MACE-MPA-0 (machine-learned potential) run on Zr3Ir2PdZnIn2 [Amm2] finished: formation energy = -0.66 eV/atom